Calculated properties

r2SCAN meta-GGA run on BaSr3Ca2 [Cmcm, #63] finished: mean atoms-in-molecules (AIM) charge on Ba = 0.33 e, mean atoms-in-molecules (AIM) charge on Sr = 0.27 e, mean atoms-in-molecules (AIM) charge on Ca = -0.45 e